Q: What does harmonic transition-state theory on r2SCAN+rVV10//rev-vdW-DF2 give for CHCHCHCHCO* → CCHCHCHCO* + H* on Rh(111) (remark: the same calculation in rev-vdW-DF2 missed its lab check on barriers; the slab's lower magnetic state isn't used)?
A: The log10 of the forward rate constant in s⁻¹ (200 °C) is 8.4, the log10 of the forward rate constant in s⁻¹ (300 °C) is 9.3, the log10 of the forward rate constant in s⁻¹ (400 °C) is 10.0 and the log10 of the backward rate constant in s⁻¹ (300 °C, per site at unit coverages) is 7.5.

Task: estimate the harmonic transition-state theory on RPBE//rev-vdW-DF2 result for the elementary step SiClI* + * → SiCl* + I* on tetragonal MoSi₂(112) with Si termination.
Answer: log10 of the forward rate constant in s⁻¹ (200 °C) 11.5, log10 of the forward rate constant in s⁻¹ (300 °C) 11.6 and log10 of the forward rate constant in s⁻¹ (400 °C) 11.7

Task: estimate the harmonic transition-state theory on RPBE//rev-vdW-DF2 result for CHNH₂* → CNH₂* + H* on Mo(111).
Answer: log10 of the forward rate constant in s⁻¹ (200 °C) 10.2, log10 of the forward rate constant in s⁻¹ (300 °C) 10.6, log10 of the forward rate constant in s⁻¹ (400 °C) 11.0 and log10 of the backward rate constant in s⁻¹ (300 °C, per site at unit coverages) 5.3

Q: What does harmonic transition-state theory on r2SCAN+rVV10//rev-vdW-DF2 give for NH* → H* + N* on Ru(101̄5) (remark: the same calculation in rev-vdW-DF2 missed its lab check on barriers)?
A: The log10 of the forward rate constant in s⁻¹ (200 °C) is 3.2, the log10 of the forward rate constant in s⁻¹ (300 °C) is 4.9, the log10 of the forward rate constant in s⁻¹ (400 °C) is 6.2 and the log10 of the backward rate constant in s⁻¹ (300 °C, per site at unit coverages) is 0.9.